Simulation summary

Task: estimate the PET-OMAD-S (machine-learned potential) result for Sr2Ag4ZnGe3 (P-4m2).
Answer: V/N 20.9 Å³/atom